compound, space group, system, theory, volume [Å³ per atom]
monoclinic Cd5SSeTe3, "Cm, monoclinic", +4.5% equibiaxial strain in (001), HSE06, 32.6